Computed values

crystal & symmetry & case & functional & remark & result \\
\hline
Cl6Rb2Zr & I4/m & - & MACE-MPA-0+D3(BJ) (machine-learned potential) & - & C44 5.80 GPa; VRH Poisson's ratio 0.332; aggregate compressional wave velocity VP 2.774 km s⁻¹; polycrystalline shear wave velocity 1.390 km s⁻¹; ΘD (elastic) 149.8 K \\
Cd6SSe5 & P31m & - & hybrid DFT (HSE06) & - & calculated Eg 1.66 eV \\
Nb4Pd5 & I4/mmm & neutral vacant palladium site (next to 6 Nb and 6 Pd), 27-atom cell, Nb-rich & rev-vdW-DF2 & doubtful: it includes the strain energy of another functional's geometry & ΔEf 1.59 eV \\
Bi2Ca2O7 & Imma & - & SevenNet-0 (machine-learned potential) & - & ΔHf -1.73 eV per atom \\
IrRh4V & Cmmm & - & DFT (r2SCAN) & - & incompressibility 288 GPa \\
PtS8Sn3 & P2/m & two-dimensional (2D) nanosheet, 1 layer & DFT-LDA & - & EA 4.96 eV \\
AgKSe & P4/nmm & (100) facet, 8.9 Å film & hybrid DFT (HSE06) & - & specific surface energy 0.33 J/m^2 \\
IrMg2Zn2 & C2/c & (001) facet, 9.9 Å film & DFT (r2SCAN) & - & electron work function 3.96 eV \\
α-PbO2-type GeO2 & - & ruthenium-for-germanium substitution, 1 in 8 & DFT (r2SCAN) & - & net magnetic moment of the simulation cell (spin only) 2 Bohr magnetons \\
B4La2Rh5 & Fmmm & - & WC & doubtful: it includes the strain energy of another functional's geometry & ΔHf -0.71 eV per atom \\
YRu2GeP & I4mm & Ni substituting for Ru, 1 in 10 & r2SCAN+rVV10 & - & ΔE_sub 0.46 eV \\
Mg4TeS3 & Cm & - & LAK & - & average volume per atom 25.3 Å^3/atom \\
B2Ga2P3Sb & P1 & - & DFT (r2SCAN) & - & cell length a 3.637 Å; lattice parameter b 8.298 Å; c 9.600 Å \\
MgHf2Ga9 & P4/mmm & Zr substituting for Hf, 1 in 8 & MACE-MPA-0 (machine-learned potential) & - & ΔE_sub -0.44 eV \\
ordered Cs0.5Rb0.5BrF & I4mm & barium-for-rubidium substitution, 1 in 5 & hybrid DFT (HSE06) & - & calculated widest band gap in the vicinity of the Fermi level 1.981 eV; calculated gap between the highest occupied and lowest unoccupied levels 1.981 eV; net magnetic moment of the simulation cell (spin only) 1 Bohr magnetons; maximum site-projected spin moment 0.445 Bohr magnetons \\
MoRu2Ti3 & P4/mmm & (101) facet, 11.6 Å film & DFT-LDA & - & density of states N(E) averaged over approximately EF ± 0.2 eV 0.702 states/eV per atom \\